r2SCAN run on ZnInGaO4 (space group R3m), interstitial Mn (remark: the guest may have taken a host atom's site) finished: r_min(Mn–O), charge state q = +4 = 1.78 angstrom, r_min(Mn–O), charge state q = +3 = 1.85 angstrom
r2SCAN run on ferroelectric orthorhombic hafnium dioxide, Mn substitutional on Hf (remark: this charge state isn't settled) finished: r_min(Mn–O), charge state q = +3 = 1.64 angstrom, Mn off-site displacement, q = +3 = 0.27 angstrom
r2SCAN run on anatase TiO2 (space group I41/amd), interstitial Mn finished: r_min(Mn–O), charge state q = +6 = 1.69 angstrom, r_min(Mn–O), charge state q = +2 = 1.90 angstrom
DD-RSH-CAM run on ZrO2 (space group P42/nmc), Mn on Zr's site finished: r_min(Mn–O), charge state q = -2 = 2.13 angstrom, Mn off-site displacement, q = -2 = 0.01 angstrom, r_min(Mn–O), charge state q = -3 = 2.12 angstrom, Mn off-site displacement, q = -3 = 0.09 angstrom
DD-RSH-CAM run on c-indium sesquioxide, Mn substitutional on In, 24d Wyckoff site with 6 oxygen neighbors, average site–O distance 2.19 Å finished: r_min(Mn–O), charge state q = +4 = 1.88 angstrom, Mn off-site displacement, q = +4 = 0.10 angstrom, r_min(Mn–O), charge state q = +2 = 1.90 angstrom, Mn off-site displacement, q = +2 = 0.12 angstrom, r_min(Mn–O), charge state q = +1 = 1.94 angstrom, Mn off-site displacement, q = +1 = 0.04 angstrom
DD-RSH-CAM run on α-aluminium oxide (space group R-3c, no. 167), Mn in an interstitial position finished: r_min(Mn–O), charge state q = -2 = 2.11 angstrom
HSE06 run on orthorhombic disilicon dinitride oxide (space group Cmc21, no. 36), Mn substitutional on Si finished: r_min(Mn–O), charge state q = -2 = 1.92 angstrom, Mn off-site displacement, q = -2 = 0.19 angstrom